First-principles data

Within harmonic transition-state theory on RPBE//rev-vdW-DF2, the reaction HF* → F* + H* on Ru(0001) precovered with 9.8 F per nm² (1.02 nm² cell) (remark: the barrier may be too high, as the path starts above the reactants' lowest state; the layer rearranges into a higher form than its reference, and a lower one may exist) is found to have a log10 of the reverse rate constant in s⁻¹ at 300 °C, per site at unit coverages of 4.1 and a log10 of the reactive sticking probability at 300 °C, assuming no blocking by the layer of -14.0.

Within harmonic transition-state theory on rev-vdW-DF2, the reaction CH2ICH* → CH2CH* + I* on Mo(110) (remark: this method missed its lab check on barriers; no saddle, as the path falls straight to the products; a reactant or product has no intact minimum) is found to have a log10 of the reverse rate constant in s⁻¹ at 300 °C, per site at unit coverages of -13.3.